{"compound": "Mg5CdZn4Sn2", "space_group": "I4/mmm", "system": "+0.8% biaxial strain parallel to (001)", "method": "DFT-HSE06", "density of states within about 0.4 eV of the Fermi energy [states/eV per atom]": 0.307}